Simulation summary

BaSrZr$_{2}$O$_{6}$ (No. 38), -2% isotropic strain within the (100) plane by DFT (PBEsol) (remark: doubtful: the result may have an error that comes from the set-up or the analysis) => hole conductivity effective mass (directional harmonic mean) 1.228 m₀
AuSb3O6 (P2/m), at 15 GPa by WC => hole conductivity effective mass (directional harmonic mean) 1.899 m₀
SrCaZr3O8 (Cm) by r2SCAN+rVV10 (remark: doubtful) => hole conductivity effective mass (directional harmonic mean) 2.086 m₀
Zn4P6N12S (I-43m), -4.5% uniaxial strain along [111] by DFT (r2SCAN) (remark: doubtful) => hole conductivity effective mass (directional harmonic mean) 1.955 m₀